ZnPt2Sc (211) (space group Fm-3m) by r²SCAN → E_vac − EF 4.02 eV